DFT results

| crystal | symmetry | theory | theoretical band gap [eV] |
|---|---|---|---|
| NaAlP2Se6 | #5 | HSE06+D3 | 2.93 |